magnesium-doped tetragonal Hf0.5Zr0.5O2 (space group P42/nmc) with Mg on 3.12% of its cation sites and compensating vacancies on 1.56% of its O sites, epitaxially strained to the (001) plane of the polar phase at +1% biaxial strain, in its own lowest-energy orientation, single Zr16Hf15MgO63 SQS by PBEsol (remark: not checked against measurements; the tetragonal cell is distorted, and is tetragonal only on average) → shortest lattice parameter of the pseudocubic cell 5.042 Å, middle pseudocubic lattice parameter 5.083 Å, long-axis lattice parameter of the pseudocubic cell 5.286 Å